First-principles data

Sr$_2$ZnCuO$_4$ (strontium zinc copper oxide) (space group Amm2, #38) was studied in r²SCAN, where its average distance d$_{avg}$ from Cu to the 4 nearest atoms equals 1.969 Å.
Ca$_3$Fe$_2$CuO$_6$ (calcium iron copper oxide) (space group C2/m, #12) was studied in r²SCAN, where its average distance d$_{avg}$ from Cu to the 4 nearest atoms equals 1.995 Å and its average distance d$_{avg}$ from Fe to the 4 nearest atoms equals 1.914 Å.
Within HSE, Cu$_2$CdGeS$_3$Se (space group Cm, #8) is found to have an average distance d$_{avg}$ from Cu to the 4 nearest atoms of 2.358 Å.
Within HSE, Sc$_2$CuAgSn$_2$S$_6$ (space group Cm, #8) is found to have an average distance d$_{avg}$ from Cu to the 4 nearest atoms of 2.361 Å and an average distance d$_{avg}$ from Ag to the 4 nearest atoms of 2.707 Å.
Cu$_2$HgGeSe$_3$Te (space group Cm, #8) was studied in r²SCAN, where its average distance d$_{avg}$ from Cu to the 4 nearest atoms equals 2.452 Å.
Sc$_2$Cu$_3$RhSi$_4$ (scandium copper rhodium silicide) (space group C222, #21) was studied in r²SCAN, where its average distance d$_{avg}$ from Cu to the 4 nearest atoms equals 2.357 Å.
CuAg$_2$Al$_3$S$_6$ (copper silver aluminum sulfide) (space group C2, #5) was studied in r²SCAN, where its average distance d$_{avg}$ from Cu to the 4 nearest atoms equals 2.340 Å and its average distance d$_{avg}$ from Ag to the 4 nearest atoms equals 2.514 Å.
Within r²SCAN, Sr$_4$MnCuO$_6$ (strontium manganese copper oxide) (space group C2/m, #12) is found to have an average distance d$_{avg}$ from Cu to the 4 nearest atoms of 2.027 Å and an average distance d$_{avg}$ from Mn to the 4 nearest atoms of 1.901 Å.